## InP, (1 1 0) face, 16.9 Å thick film
PBE0@PBE results
computed direct gap Eg,dir: 2.131 eV
expt.: bulk InP (cubic (-43m), F-43m): band gap 1.35 eV